At the HSE06@PBE level, Cd2ZnTe3 (space group I-4m2) (-3% uniaxial strain along [001], other dimensions held) shows a calculated band gap of 1.73 eV.

At the DFT (PBEsol) level, Li2SrNb2O7 (space group I4/mmm) (-3% biaxial strain in the (001) plane) shows a (001) out-of-plane strain of 4.446 %.

According to rev-vdW-DF2, moissanite-6H (SiC) (initial symmetry P63mc) has an energy relative to the R3m phase of -770.1 meV per atom.

At the TPSS level, orthorhombic Li₅PS₄Cl₂ (space group Amm2, #38) shows a CBM effective mass of 1.23 m0.

According to r²SCAN+rVV10, awaruite (FeNi₃) has a density of electronic states g(E) within roughly 0.2 eV on either side of the Fermi level of 0.587 states/eV per atom, a spin polarisation in the vicinity of the Fermi level of -57.00 % and a maximum spin magnetic moment on a single atom of 3.144 μ_B. In the lab, FeNi3 (Pm-3m) shows an ordered moment of 2.97 μB (Cu3Au type, for Fe, ordered, neutron diffraction).

At the DFT (PBEsol) level, cubic LiCd (space group Pm3̄m, #221) shows a density of electronic states g(E) within roughly 0.2 eV on either side of the Fermi level of 0.305 states/eV per atom.

According to PET-OMat-S (machine-learned potential), orthorhombic Ni₂CuSn (space group Amm2, #38) has a Voigt–Reuss–Hill shear modulus of 51.48 GPa, an aggregate Young's modulus Y (VRH) of 138.4 GPa, a ν_VRH of 0.344, a longitudinal acoustic velocity (polycrystalline average) of 4.818 km/s, a transverse wave speed cT in a polycrystalline solid of 2.348 km/s and a θD^el of 331.3 K.

According to SevenNet-0 (machine-learned potential), hexagonal TaVN₂ (space group P6̄, #174) (remark: without LO-TO splitting) has a highest-frequency Γ mode without LO–TO splitting of 545 cm-1.

At the DFT (PBEsol) level, a sheet of ordered In₀.₅Ga₀.₅S₀.₅Se₀.₅ (+3% in-plane biaxial strain) (remark: doubtful) shows a VBM depth below vacuum of 5.93 eV.

At the r2SCAN meta-GGA level, BSbO4 (space group I41/amd) shows an E_form of -1.79 eV per atom.

According to MACE-MPA-0 (machine-learned potential), tetragonal Sc₈O₈STe₃ (space group P4/mmm, #123) (remark: without LO-TO splitting) has a highest-frequency Γ mode without LO–TO splitting of 543 cm-1.

At the GLLB-SC level, trigonal BeZn₂S₂Se (space group P3m1, #156) shows a calculated band gap of 3.30 eV.

At the BLYP level, rhombohedral ordered ZrS₁.₇₅Se₀.₂₅ (space group R3m, #160) shows a CBM effective mass of 0.33 m0.

At the DFT (PBE) level, Ge3C (space group R3m) (at 4 GPa) shows a density of states at the Fermi level of 0.145 states/eV per atom.

According to DFT (PBEsol), Ba2InTaO6 (space group P4/mmm) has a volume of 14.2 Å³/atom.

According to DFT (PBE), rhombohedral Co₃Cu₃Al₂ (space group R3̄m, #166) (same cell size and shape as Ru₃Cu₃Al₂) has a density of electronic states g(E) within roughly 0.2 eV on either side of the Fermi level of 0.930 states/eV per atom, a spin polarisation in the vicinity of the Fermi level of -63.25 % and a maximum spin magnetic moment on a single atom of 1.929 μ_B.

At the HSE06 hybrid DFT level, tetragonal ordered Ga₀.₈Al₀.₂As (space group I4̄, #82) (ε_biax = -2.4% in the (001) plane, all other strains zero) shows a calculated smallest direct gap of 1.955 eV. Experimentally, Ga0.8Al0.2As (alloy, F-43m) has a band gap of 1.7 eV (film, host layers of quantum well solar cell).

According to DFT-LDA, tetragonal ordered Na₃CrO₄Br₀.₅Cl₀.₅ (space group P4mm, #99) has a volume of 15.1 Å³/atom.

According to PET-OMAD-S+D3(BJ) (machine-learned potential), trigonal BaI₂ (space group P3̄m1, #164) has an energy relative to the Pnma phase of 122.3 meV per atom.

At the HSE06@PBE level, Ga2AlP2As (space group P3m1) (at 2 GPa) shows a calculated smallest direct gap of 2.495 eV.

According to DFT (PBEsol), TaSi3CGe3 (space group Cm) has a density ρ of 5.532 g/cm^3, an average nearest-neighbor distance of 2.112 Å, a lattice parameter a of 7.741 Å, a b-axis length of 7.042 Å, a lattice constant c of 6.571 Å and a cell angle beta (conventional cell) of 123.9 deg.

According to DFT (PBE), rhombohedral CoZrO₃ (space group R3c, #161) has a harmonic mean of the directional hole effective masses of 4.516 m0 and a maximum spin magnetic moment on a single atom of 2.404 μ_B.

At the CHGNet 0.3.0 (machine-learned potential) level, In3Ga3AlSb7 (space group R3m) (-3% uniaxial strain along [0001], other dimensions held) shows a strain-induced change in total energy of 4.991 meV per atom and a uniaxial stress σ (positive in tension) of -1.653 GPa.

At the MACE-MPA-0+D3(BJ) (machine-learned potential) level, orthorhombic SrHgPBr (space group Pmm2, #25) (uniaxially strained by +2% along [010]) shows a strain-induced change in total energy of 3.130 meV per atom and a uniaxial stress σ (positive in tension) of 1.616 GPa.

According to LAK, trigonal PbSi₂CGe₂ (space group P3m1, #156) (remark: doubtful: it includes the strain energy of another functional's geometry) has an E_form of 0.46 eV per atom.

At the DFT (PBE) level, rhombohedral Li₂MnV₃O₈ (space group R3m, #160) (uniaxially strained by -0.5% along [0001]) (remark: doubtful: the gap is so narrow that the bands may be inverted) shows a harmonic mean of the directional hole effective masses of 2.273 m0.

At the DFT (PBE) level, CaLaNi2O6 (space group Fm-3m) shows a calculated band gap of 0.00 eV.

At the SCAN level, BaPd2As2 (space group P4/mmm) shows a density of electronic states g(E) within roughly 0.2 eV on either side of the Fermi level of 0.372 states/eV per atom.

According to RPBE, orthorhombic ordered AlSe₀.₅S₀.₅ (space group Pmn2₁, #31) has an E_form of -0.70 eV per atom.

At the DFT (PBE) level, trigonal VW₂MoS₈ (space group P3m1, #156) (at 1.5 GPa) shows a total magnetic moment per atom of 0.06 μ_B/atom.

According to r2SCAN meta-GGA, orthorhombic HfZr₂GeO₈ (space group Amm2, #38) has a CBM effective mass of 0.64 m0.

According to PET-OMat-S (machine-learned potential), monoclinic ordered Ge₁.₅Si₁.₅N₄ (space group C2, #5) (remark: without LO-TO splitting) has a highest-frequency Γ mode without LO–TO splitting of 893 cm-1.